{"compound": "near-interface Si dangling bond (three N neighbours) with an extra F, Si3N4 on GaN(1-100)", "system": "5.0 Å into the a-Si3N4 from interface 2", "method": "HSE06", "remark": "one site in one model; the site was built around H, so may be tight; a lower structure may be missing; not checked against measurements", "binding energy of F relative to an interstitial F 4.7 Å into the amorphous Si3N4, EF at the valence-band maximum of GaN (positive = bound) [eV]": 2.07, "EB for F relative to F_i 4.7 Å into a-Si3N4 (EF at GaN midgap, EB > 0 bound) [eV]": 2.07, "Eb,F (positive if bound) w.r.t. interstitial F 4.7 Å into amorphous Si3N4 at EF = EC(GaN) [eV]": 2.07}